Calculated properties

Cs5Nb2S4Br9 [Immm] | HSE06 hybrid DFT | calculated minimum direct band gap 2.77 eV | calculated energy gap including spin-orbit interaction 2.76 eV
Cs₂(SeH)I [P2₁/m] | HSE06 hybrid DFT | calculated minimum direct band gap 4.09 eV | calculated energy gap including spin-orbit interaction 3.98 eV | calculated direct band gap with SOC 3.98 eV
C₁₅H₂₀O₄S [P1̄] | HSE06 hybrid DFT | calculated minimum direct band gap 4.81 eV | calculated energy gap including spin-orbit interaction 4.73 eV
Ba₂InAlO₅ [P6₃/mmc] | GW (G₀W₀@r2SCAN) | calculated minimum direct band gap 3.94 eV | Z(VBM) 0.77 | quasiparticle weight at the conduction band minimum 0.86 | calculated energy gap including spin-orbit interaction 3.92 eV | calculated direct band gap with SOC 3.92 eV
C₁₄H₁₄S₂ [P2₁] | HSE06 hybrid DFT | calculated minimum direct band gap 4.59 eV | calculated energy gap including spin-orbit interaction 4.56 eV
Ca₂MgMoO₆ [P2₁/c] | HSE06 hybrid DFT | calculated minimum direct band gap 4.02 eV | calculated energy gap including spin-orbit interaction 3.93 eV
CsH4I3 [C2/m] | HSE06 hybrid DFT | calculated minimum direct band gap 2.59 eV | calculated energy gap including spin-orbit interaction 2.28 eV | calculated direct band gap with SOC 2.34 eV
LaAgP₂Se₆ [P3̄1c] | HSE06 hybrid DFT | calculated minimum direct band gap 2.39 eV | calculated energy gap including spin-orbit interaction 2.25 eV